First-principles data

Crystal  Symmetry  System  Functional  Remark  E_f [eV/atom]  experimental value
HfO6SnSr2  P4/mbm  -  TPSS  doubtful: it includes the strain energy of another functional's geometry  -2.9  -
CoGe3Pd5  Amm2  -  BLYP  doubtful: it includes the strain energy of another functional's geometry  -0.2  -
zinc oxide (ZnO)  P63/mmc  -  vdW-DF  -  -1.4  ZnO (zincite, P63mc): formation enthalpy -348.28 kJ/mol, or -1.8048 eV/atom (298 K)
SiSn2GeO8  Cmm2  -  DFT (PBE)  -  -1.8  -
rock-salt titanium carbide  Fm-3m  -  DFT (LDA)  -  -0.9  formation enthalpy -185 kJ/mol (NaCl type, 298 K)
MgO6Zn5  R3  -  DFT (PBE)  doubtful: it includes the strain energy of another functional's geometry  -1.7  -
CuO6Zn5  P31m  -  MACE-MPA-0 (machine-learned potential)  -  -1.4  -
rubidium iodide (RbI)  -  freestanding sheet  MACE-MPA-0 (machine-learned potential)  -  -1.6  -
GeN4O2Si2Ti  P1  -  DFT (LDA)  doubtful: it includes the strain energy of another functional's geometry  -1.7  -
O6SnSr2Ti  P4/mmm  -  DFT (PBEsol)  -  -2.7  -
N2TiW  P3m1  -  DFT (LDA)  doubtful: it includes the strain energy of another functional's geometry  -1.3  -
MgO4Pb3  P4mm  -  rev-vdW-DF2  -  -1.5  -